DFT results

Task: estimate the PBE+D3(BJ)+SOC result for Ga4Al2N5P (P3m1).
Answer: density of states within about 0.4 eV of the Fermi level 0.049 states/eV per atom